(010)-oriented monoclinic P₂Se₂O₉ surface (Cc), terminated by O (out of SeO₂) over SeO (out of SeO₂) and PO, from the bulk band edges by hybrid DFT (HSE06) -> electron affinity 5.0 eV